Crystal	Symmetry	Case	Functional	Remark	Result
tetragonal La3YGa4	P4/mmm	neutral La-on-Y antisite, 32-atom supercell, referenced to the pure elements	PBEsol	-	defect formation enthalpy ΔHf 0.16 eV
tetragonal NiPd2Zn3	P4/mmm	-	PBEsol	-	D(E) averaged from about 0.4 eV below to about 0.4 eV above EF 0.292 states/eV per atom
A15 Nb3Ir	-	Li substituting for Ir, 1/8 substitution	vdW-DF2	-	D(E) averaged from about 0.4 eV below to about 0.4 eV above EF 0.863 states/eV per atom
tetragonal Nb5IrRh4(110) slab	P4/mmm	6.0 Å thick film	SevenNet-0 (machine-learned potential)	-	specific surface energy 1.90 J/m2
hexagonal Zr4C2SbS	P-6m2	neutral Zr vacancy defect (site 2 of 2), 32-atom supercell, referenced to the pure elements	HSE06	doubtful: it includes the strain energy of another functional's geometry	defect formation enthalpy ΔHf 4.39 eV
tetragonal AgCu5	P4/mmm	-	r2SCAN	-	V/N 12.5 Å³/atom
trigonal PbMn2Cl6	P-31m	-	HSE06	-	largest local magnetic moment (spin contribution) 4.627 μB
cubic Rb2VBr6	Fm-3m	neutral interstitial Xe, 36-site supercell	r2SCAN	-	D(E) averaged from about 0.4 eV below to about 0.4 eV above EF 0.260 states/eV per atom; near-EF spin polarization 99.22 %; total spin magnetic moment of the cell 5.998 μB; largest local magnetic moment (spin contribution) 1.743 μB